Computed values

Formula & Case & Functional & Remark & Result \\
\hline
the reaction Mo((CH3)3CN)2(N(CH3)2)2* → Mo((CH3)3CN)2(CH3NCH2)(N(CH3)2)* + H* on Mo(321) precovered with 16.2 B per nm² & 1.67 nm² cell & harmonic transition-state theory on RPBE//rev-vdW-DF2 & the barrier may be far too high, as the path may not begin at the reactant's lowest pose; only an estimate, as no saddle converged; may be too fast, as any rise to the separated fragments isn't counted & log10 of the reaction probability per collision from the gas (300 °C) -19.0 \\
RhCl(PF₃)₂* dissociation into RhCl(PF₃)* and PF₃* on B-precovered Rh(211) (11.2 B/nm²) & A = 1.78 nm² & harmonic transition-state theory on r2SCAN+rVV10//rev-vdW-DF2 & the same calculation in rev-vdW-DF2 missed its lab check on clean surfaces' barriers; the surface itself rearranges; the slab's lower magnetic state isn't used; may be too fast, as any rise to the separated fragments isn't counted & log10 of the reaction probability per collision from the gas (300 °C) 0.0 \\
the reaction (CH3)3CNH2* → CH3C(CH2)(CH3)NH2* + H* on Ru(0001) precovered with 4.9 C2H5 per nm² & 1.02 nm² cell & harmonic transition-state theory on RPBE//rev-vdW-DF2 & the layer has a lower arrangement that the search missed; the layer rearranges into a higher form than its reference, and a lower one may exist; the search may have missed a lower arrangement of the layer; any barrier to entering the layer is left out; may be too fast, as any rise to the separated fragments isn't counted & log10 of the reaction probability per collision from the gas (300 °C, if the layer doesn't block it) -24.9 \\
acac dissociation from adsorbed Ir(acac)(CO)₂ into Ir(CO)₂* + acac* on H-precovered Ir(211) (5.5 H/nm²) & 1.82 nm² cell, acac: acetylacetonate & harmonic transition-state theory on optB88-vdW//rev-vdW-DF2 & the same calculation in rev-vdW-DF2 missed its lab check on clean surfaces' barriers; may be too fast, as any rise to the separated fragments isn't counted & log10 of the reaction probability per collision from the gas (300 °C, if the layer doesn't block it) 0.0 \\